r2SCAN run on InSbSe2 (C2/m, monoclinic) finished: energy of formation = -0.4 eV/atom
MS-PBEl run on InAlPAs (I41md, tetragonal) finished: energy of formation = -0.1 eV/atom